Calculated properties

Within r2SCAN on r2SCAN+rVV10 geometries, one Kr atom in densified a-SiO2 (guest in the most stable position of one cell, its centre 2.77 Å from the nearest atom of the empty glass, nearest guest–host pair Kr–O at 2.93 Å) (remark: not checked against measurements; the glass is a bond-switching model) is found to have a solution energy (relative to the free gas, negative if bound) of 0.58 eV.